With r2SCAN+rVV10, we obtain for an I atom (bonded to Ti, and to Ni of the surface; one of 2 alike) of intact adsorbed TiI4 on bare NiAl(110) (coverage 1.08 per nm²) (remark: at best metastable, as a reacted form is lower) a bond length I-Ti of 2.81 Å, a bond length I-Ni (to the surface) of 2.74 Å and a height above the adsorbate-free surface's top heavy atom of 2.5 Å.